HSE06 predicts that TiSiC2 (P3m1) (at p = 6 GPa) has a calculated bandgap energy of 1.7 eV. PBEsol+DMFT gives AuTiZr2 (P4/mmm) (biaxial ε_∥ = -0.8%, (100) plane) a largest paramagnetic-state d-shell local moment at long times of 0.124 Bohr magnetons, a max. instantaneous d moment of 1.639 Bohr magnetons and a mass enhancement factor of 1.045. r2SCAN gives HfGe (P63/mmc) (started as NiAs type) an electronic DOS in a window of about ±0.2 eV centered on the Fermi energy of 0.318 states/eV per atom, a mean Fermi velocity ⟨v_F⟩ of 5.286 10⁵ m/s, a directionally averaged bare plasma frequency of 3.532 eV, a Drude plasma frequency for light polarized in the basal plane of 3.532 eV, a Drude plasma frequency for light polarized along c of 3.532 eV and a directionally averaged resistivity–mean free path product of 23.83 10⁻¹⁶ Ω m². PBEsol gives Ba2AuIn3 (Cm) (at 8 GPa) a volume per atom of 25 Å^3/atom.